Computed values

[r²SCAN+rVV10] Ru(0001) (clean), band of the antisymmetric Ru-O stretch of O bonded to three Ru (2 modes per cell) at the reacting site after the step MoO2Cl2 → MoOCl2* + O*, 1.0 nm² supercell (remark: not checked against measurements; the product may have lower forms): infrared band strength per cell for out-of-plane polarisation = 0.0 km/mol
[HSE06 (partly with r²SCAN force constants) + T-matrix and Boltzmann transport] indium gallium zinc oxide in R3m, point defect Fe(Ga), ordered structure, neutral charge state, 5 unpaired electrons, defect concentration 1×10²⁰ cm⁻³ (remark: the same calculation in r2SCAN missed its lab check; leaves out scattering by the defect's spin or reorientation; the real, disordered material conducts heat much less well): average inverse relaxation time for phonon-defect scattering at 0.5 THz = 0.00081 ns⁻¹, average inverse relaxation time for phonon-defect scattering at 1 THz = 0.011 ns⁻¹, average inverse relaxation time for phonon-defect scattering at 1.5 THz = 0.052 ns⁻¹, average inverse relaxation time for phonon-defect scattering at 2 THz = 0.17 ns⁻¹, average inverse relaxation time for phonon-defect scattering at 3 THz = 1.8 ns⁻¹, average inverse relaxation time for phonon-defect scattering at 4 THz = 1.2 ns⁻¹
[DD-PBE0 on HSE06 geometries] rutile tin dioxide in P42/mnm, point defect N(O), charge +3, spin 1, about C1 symmetry, nucleus: N with 1 O at 1.27 Å and 1 Sn at 2.22 Å, part of the defect and with the most spin (remark: this charge is never the stable one): ¹⁴N isotropic hyperfine coupling constant = 28.8 MHz, dipolar hyperfine coupling T of ¹⁴N (A∥ = A_iso + 2T) = -18.3 MHz, ¹⁴N quadrupole coupling constant e²qQ/h = 1.89 MHz, site spin magnetisation (Voronoi-cell integration) = 1.254 electrons
[r²SCAN+rVV10//rev-vdW-DF2] CH3NC(CH3)NCH2 adsorbed on the Co/Si-terminated CoSi(100) surface (remark: the same calculation in rev-vdW-DF2 missed its lab check on binding energies; the slab's lower magnetic state isn't used): adsorption Gibbs free energy ΔG_ads(T, p) at T = 200 °C and p = 10 Pa, harmonic approximation = -1.88 eV, adsorption Gibbs free energy ΔG_ads(T, p) at T = 300 °C and p = 10 Pa, harmonic approximation = -1.57 eV, adsorption Gibbs free energy ΔG_ads(T, p) at T = 400 °C and p = 10 Pa, harmonic approximation = -1.27 eV
[r²SCAN+rVV10] Hf(NEt2)4 adsorbed on α-cristobalite SiO2(101) with 4.9 single silanols per nm², intact molecule, surface coverage 0.61 nm^-2 (remark: at best metastable, as a reacted form is lower in r2SCAN+rVV10): shortest H-bond distance r(H···N), surface O-H donor = 1.78 Å, largest change in hafnium-nitrogen bond length on adsorption = 0.035 Å, largest change in carbon-nitrogen bond length on adsorption = 0.015 Å
[r²SCAN-D4//ωB97X-D3(BJ)] Br atom elimination from GaClBr upon gas-phase electron capture to leave the GaCl⁻ anion (remark: not checked against measurements): thermodynamic threshold (T = 0 K) = 1.42 eV
[rev-vdW-DF2] phenol adsorbed on bare TiN(100), intact molecule, surface coverage 0.86 nm^-2 (remark: the same calculation in r2SCAN+rVV10 missed its lab check): adsorption energy (negative if bound) = -0.93 eV
[HSE06-D3(BJ) on r²SCAN+rVV10 geometries] one CO2 molecule on free-standing monolayer h-BN with a triangular nine-atom hole (six B and three N) whose 9 rim atoms each carry one H (remark: r2SCAN+rVV10 missed its lab check on the few such cases measured): adsorption energy at the physisorption minimum (negative for binding) = -0.270 eV
[transition-state theory on ωB97M-V//r²SCAN+rVV10] α-AlF3(01-12) carrying one AlF3 adspecies, ligand transfer F* + NbCl5 → Cl* + NbFCl4, which hands Cl to the added Al atom (originally bonded to 5 F), surface unit cell of 1.92 nm² (remark: r2SCAN+rVV10 missed its lab check on barriers; a higher saddle may lie on the way; a lower path may exist; the barrier may be largely the molecule's release from another site; the products lie above the transition state): log10 of the rate constant (s⁻¹) from the adsorbed state at 150 °C = -5.4, log10 of the rate constant (s⁻¹) from the adsorbed state at 250 °C = -1.9, log10 of the rate constant (s⁻¹) from the adsorbed state at 350 °C = 0.5
[ωB97M-V without VV10//ωB97X-D3(BJ)] gaseous Sc(MeCp), name: (methylcyclopentadienyl)scandium: permanent electric dipole moment = 0.34 D
[HSE06] 4H-SiC in P63mc, interstitial Co, 4H polytype, charge 0, spin 1/2, about Cs symmetry, nucleus: Si with 4 C at 1.87 to 1.99 Å and 1 Co at 2.22 Å, 2.22 Å from the atom with the most spin, mean of 2 alike (remark: this charge is never the stable one; the isotropic part lacks core polarization): weakest principal silicon-29 hyperfine coupling = -4.20 MHz, ²⁹Si hyperfine parameter A_2 (principal values ordered by magnitude) = 8.74 MHz, ²⁹Si HF tensor principal value A_ii (largest in magnitude) = 9.36 MHz
[r²SCAN+rVV10] free-standing brookite TiO2(001) slab with 6 cation layers, indexed using lattice constants 9.2 × 5.4 × 5.1 Å, uncoated, variable-cell relaxation in plane, as-cut area basis (remark: not checked against measurements): ECN of cation layer 1 from each surface, averaged over the two sides = 4.2, ECN of cation layer 2 from each surface, averaged over the two sides = 5.0, ECN of cation layer 3 from each surface, averaged over the two sides = 5.7
[r²SCAN-D4//ωB97X-D3(BJ)] gaseous MoCl(CO)2⁻, triplet, anion of: dicarbonylchloromolybdenum (remark: the singlet is spin-contaminated, so the true gap may differ much): electronic energy difference (singlet minus triplet) = 0.12 eV
[HSE06 on r²SCAN geometries] amorphous In-Ga-O with In:Ga = 1:5, O atom (bonded to 3 Ga at 1.85 to 1.92 Å), quenched sample no. 2, free of defects (remark: such values missed their lab check; a learned potential made the glass): ¹⁷O QCC (C_Q) = 4.12 MHz
[PBE0-D3(BJ) on r²SCAN+rVV10 geometries] non-crystalline SiCN hydrogenated to 21 at.% H (cell formula Si46N32C26H28), one HCl molecule (remark: not checked against measurements; the glass is a bond-switching model; for the intact gas, which may also react with the glass; in some cells counted from a lower form of the glass): insertion energy at the most favorable site (from the gas phase, negative when bound, median across 5 cells) = -0.59 eV
[PBE0-D3(BJ)//ωB97X-D3(BJ)] the gas-phase dissociative electron attachment e⁻ + C6F12O → CF3CFC(O)CF2CF3 + CF3⁻, parent molecule: perfluoro(2-methyl-3-pentanone) (remark: not checked against measurements): thermodynamic threshold (T = 0 K) = 1.56 eV
[LAK on r²SCAN geometries] In-Ga-Zn oxide (amorphous, 2:1:2 metal atomic ratio), O atom (bonded to 2 In and 1 Zn; 3.55 Å from the defect) at an O vacancy holding one H (charge -1; as H on metal; the missing O was bonded to 3 In and 1 Ga; nearest metals Ga at 1.6 Å, In at 2.2 Å, In at 2.4 Å, In at 2.5 Å and Ga at 3.4 Å) (remark: such values missed their lab check; a learned potential made the glass; the structure isn't a minimum in HSE06; it may ionize in a larger cell; metals trap two of the electrons, and in HSE06 such forms are almost never as stable as charge +1): ¹⁷O QCC (C_Q) = 4.73 MHz
[ωB97X-D3(BJ)] gaseous ZrCl4, name: zirconium tetrachloride: distance from the zirconium centre to a ligand chlorine atom = 2.312 Å, smallest chlorine–zirconium–chlorine angle = 109 °, maximum Cl-Zr-Cl angle = 110 °
[rev-vdW-DF2//r²SCAN+rVV10] disordered RuO2/Ru(0001) with 3.8 OH nm⁻², a stand-in for ruthenium's native oxide, HfCl4 adsorbed on a full inhibitor layer of acetic acid (bound by AcOH + OH* → C2H3O2* + H2O; 3.8 per nm²), less one molecule per cell,, 1.57 nm² surface unit cell (remark: not checked against measurements; a better pose may have been missed; its electronic state is in doubt; one patch of a glass that a learned potential made; the reference layer relaxed to a lower form): molecular adsorption energy (negative if bound) = -1.44 eV
[LC-ωPBE-D3(BJ)/SMD//B3LYP-D4] wet chemical oxidation of the Ge-Si bond in SiGe (cluster model GeH3-SiH3) by aqueous H2O2, 3 extra explicit H2O, [etchant] = 1 M, one-step oxidation, not the lowest path found (remark: this method missed its lab check; ωB97M-V's barriers for Ge and SiGe are far above those from measured etch rates): ΔG‡(25 °C, largest rise from reactants or any earlier minimum) = 160.5 kJ/mol
[DD-RSH-CAM] B-tantala, point defect B(Ta) (remark: the carriers may be the host's own; a charge may not be stable): (4+/3+) defect level above the top of the valence band = 1.00 eV, (4+/3+) defect level below the bottom of the conduction band = 4.66 eV
[r²SCAN+rVV10//rev-vdW-DF2] reaction of gaseous W(CO)6 with 4 SiH3Cl(g) to give solid WSi2, 2 SiCl2(g), 6 CO(g) and 6 H2(g) (remark: this method missed its lab check, putting depositions too far uphill): ZPE-uncorrected reaction energy (electronic energies only) = 7.07 eV, Gibbs reaction energy at 200 °C, all gases at 1 bar each = 0.90 eV, Gibbs reaction energy at 300 °C, all gases at 1 bar each = -0.25 eV, Gibbs reaction energy at 400 °C, all gases at 1 bar each = -1.40 eV
[r²SCAN on r²SCAN+rVV10 geometries] fluorinated monoclinic HfO2(-111), with 18.3 F per nm², C atom (bonded to 3 H and N; one of 2 alike) of intact adsorbed SiMe3(NMe2), coverage 0.76 per nm² (remark: the surface is metastable, as it has a lower form; a bond of the surface opens): initial-state Bader charge of C (no core hole) = 0.23 e, Bader charge of C with the core hole (hole charge included) = -0.79 e, number of electrons gained by the adsorbate on core-hole formation from Bader analysis, which overestimates the charge transfer = 0.10, spread of initial-state C 1s binding-energy shifts over like sites (maximum minus minimum) = 0.30 eV
[LAK on r²SCAN geometries] amorphous In-Ga-Zn oxide (In:Ga:Zn = 1:3:6), Ga atom (neighbours O at 1.81, 1.82 and 1.82 Å; nearest metal Ga at 2.78 Å; 1.75 Å from the defect) at an O vacancy (charge +1; the missing O was bonded to 2 Ga and 1 Zn; nearest metals Ga at 1.7 Å, Ga at 1.8 Å, Zn at 2.6 Å, Zn at 3.2 Å and Ga at 3.3 Å) (remark: a learned potential made the glass; this form is never the stable one in HSE06): atomic s spin population ρ_s in the PAW sphere = 0.037 electrons, spin-up minus spin-down p occupancy of the atom's PAW sphere = 0.079 electrons, d component of the site-projected spin magnetisation (PAW sphere) = 0.013 electrons
[ωB97M-V/SMD//B3LYP-D4 with no outer waters] the aqueous equilibrium [Zn(H2O)6]²⁺ + C2H4N4 ⇌ [Zn(C2H4N4)(H2O)5]²⁺ + H2O, ligand, in any protonation state: 3-amino-1,2,4-triazole (remark: this method missed its lab check; the method's mean absolute error on like measurements is 8.1 log units): lg K for complex formation at 25 °C = 1.9, standard reaction Gibbs energy at 25 °C = -10.9 kJ/mol
[scalar-relativistic CCSD(T)] isolated system of one neutral chlorine atom and one neutral copper atom, lowest state found, impact parameter b = 0, vs. E_cm (remark: not checked against measurements): distance of closest approach at 1 eV = 1.537 Å, distance of closest approach at 3 eV = 1.475 Å, distance of closest approach at 10 eV = 1.338 Å, distance of closest approach at 30 eV = 1.143 Å, distance of closest approach at 100 eV = 0.893 Å, distance of closest approach at 300 eV = 0.691 Å
[harmonic transition-state theory on optB88-vdW//rev-vdW-DF2] the reaction C2H6* → C2H5* + H* on Mo(110) (remark: the same calculation in rev-vdW-DF2 missed its lab check on barriers): log10 of the rate constant of the forward reaction in s⁻¹ at 200 °C = 5.1, log10 of the rate constant of the forward reaction in s⁻¹ at 300 °C = 6.2, log10 of the rate constant of the forward reaction in s⁻¹ at 400 °C = 7.0, log10 of the reverse rate constant in s⁻¹ at 300 °C, per site at unit coverages = 2.1, log10 of the reactive sticking coefficient at 300 °C = -5.4
[r²SCAN+rVV10] SF6 on a-Al2O3 with 7.2 F per nm², intact molecule, surface coverage 0.90 nm^-2 (remark: one small patch, and a learned potential made the glass; the surface is metastable, as it has a lower form): slab deformation energy = 0.07 eV, adsorbate deformation energy = 0.10 eV, interaction energy (E_int) of the distorted fragments, adsorbate and surface = -0.63 eV, nonlocal dispersion component of E_ads = -0.23 eV
[LAK + Boltzmann transport with a constant mean free path] Hf3Nb2Ga3 in P63/mcm, after r2SCAN structural relaxation (remark: the same calculation in r2SCAN missed its lab check; a component's sign depends on the scattering that is assumed): ordinary R_H (B ∥ a, B → 0, 295 K) = -8.69 ×10⁻¹⁰ m³/C, ordinary Hall coefficient R_0 in the low-field limit (T = 295 K, H ∥ c, negative for electrons) = -5.45 ×10⁻¹⁰ m³/C, orientation-averaged normal Hall coefficient at 295 K (low field, negative for n-type conduction) = -7.61 ×10⁻¹⁰ m³/C
[r²SCAN] amorphous In-Ga-Zn oxide (In:Ga:Zn = 10:1:1), In atom (neighbours O at 2.03, 2.10, 2.19 and 2.31 Å; H at 1.85 Å; nearest metal Ga at 3.16 Å; 1.85 Å from the defect) at an O vacancy holding one H (charge +1; as H on metal; the missing O was bonded to 4 In; nearest metals In at 2.0 Å, In at 2.3 Å, In at 2.6 Å, In at 2.7 Å and Ga at 3.4 Å) (remark: not checked against measurements; a learned potential made the glass; without the cell's charged background, about 0.2 eV higher per unit of positive charge; with the core hole its sign may differ): In 1s binding energy shift in the initial-state approximation, relative to the In mean in the pristine film = 0.38 eV, defect-induced initial-state shift in the In 1s binding energy of the same atom = 0.32 eV
[r²SCAN+rVV10] Si(100)-(2×1), with one H on each dimer atom, gain peak (mostly the antisymmetric C-H stretch of CH3 bonded to Al) in the infrared difference spectrum (after less before, reacting groups only, field normal to the surface, 20 cm-1 line width) of the step Si-H* + AlMe3 → Si-AlMe2* + CH4, 1.2 nm² cell (remark: the product may have lower forms): harmonic frequency = 3091 1/cm
[PBEsol] wurtzite-structure Al0.67Sc0.33N with 8.33% of its cation sites occupied by B, (0001) thin film, -3% epitaxial strain, one Al28Sc16B4N48 SQS supercell, lowest unconstrained path found for ferroelectric switching of 48 f.u. (remark: not checked against measurements): polarization switching barrier = 39.9 meV per formula unit